First-principles data

formula & space group & case & theory & remark & result & observed \\
\hline
monoclinic Ta6CN5 & P2/m & - & PET-MAD-S 1.6 (machine-learned potential) & without LO-TO splitting & ω_max(Γ) 804 cm-1 & - \\
fcc Co & - & - & DFT (PBEsol) & - & ΘD (elastic) 540.0 K & Debye temperature 410 K (cubic) \\
PtAu & P4/mmm & - & EAM (force field) & doubtful: it relaxed to a cell whose proportions differ from the given one's by over 8% & Voigt–Reuss–Hill shear modulus 37.14 GPa; VRH Young's modulus 105.4 GPa; elastic modulus C11 252.9 GPa; elastic modulus C12 175.1 GPa; elastic modulus C13 211.8 GPa; elastic modulus C33 267.5 GPa & - \\
trigonal ordered Ge0.25Si0.75 & P3m1 & - & DFT (PBE) & - & harmonic average of the effective mass of holes over crystal directions 0.193 m_0 & - \\
tetragonal ordered Mg0.5Zn0.5Te & P-4m2 & - & WC & - & theoretical smallest valence-to-conduction band gap at the same k-point 1.500 eV & - \\
trigonal Cd2AsI & P3m1 & - & PBE+D3(BJ) & without LO-TO splitting & ω_max(Γ) 207 cm-1 & - \\
rhombohedral InGaSe3 & R3c & - & SevenNet-0 (machine-learned potential) & without LO-TO splitting & ω_max(Γ) 240 cm-1 & - \\
ZrNbCN & P4mm & -3% biaxial strain in the (001) plane & DFT (PBE) & doubtful & elastic strain energy 47.21 meV/atom & - \\
cubic Ni4TiPbO8 & F-43m & in the unit cell of Ni4TiGeO8 & DFT-LDA & doubtful & near-Fermi-level density of states (DOS, window half-width ≈ 0.4 eV) 0.393 states/eV per atom; spin polarization near the Fermi level 18.24 % & - \\
tetragonal BaFe2HfO6 & P4/mmm & - & DFT-LDA & doubtful & net magnetization 0.43 Bohr magnetons per atom & - \\
trigonal InGa2P3 & P3m1 & - & DFT (PBE) & - & theoretical smallest valence-to-conduction band gap at the same k-point 0.713 eV & - \\
Cu2ZnGeTe4 & I-42m & +1.5% uniaxial strain along [001] & PET-OMat-S (machine-learned potential) & - & volume 28.1 Å³ per atom & - \\